First-principles data

compound & symmetry & case & experiment & method & result \\
\hline
YGeAsO6 & P312 & temperature: 300 & - & r²SCAN & κ$_{L}$ along c at 300 K (r2SCAN-BTE) 11.53 W/(m·K) \\
ordered In$_{0.5}$Ga$_{0.5}$As & Pna2$_{1}$, No. 33 & - & In0.5Ga0.5As (alloy, F-43m): thermal conductivity 0.05 W/(cm K) (polycrystal, lattice part, minimum of the alloy series) & r2SCAN+rVV10 & r2SCAN-BTE κ$_{l}$ ∥ a at 300 K 14.26 W/(m·K); phonon thermal conductivity along b at 300 K from r²SCAN Boltzmann transport calculations 15.17 W/(m·K); κ$_{L}$ along c at 300 K (r2SCAN-BTE) 14.54 W/(m·K); phonon mean-free-path at a normalised accumulated thermal conductivity of 0.5 at 300 K (Peierls–Boltzmann equation, r²SCAN) 277.0 nm; direction-averaged phonon thermal conductivity of the isotopically pure crystal at 300 K from the Boltzmann transport equation with r2SCAN 14.72 W/(m·K); four-phonon contribution to the total scattering rate of heat-carrying phonons at 300 K (BTE, r2SCAN) 10.2 % \\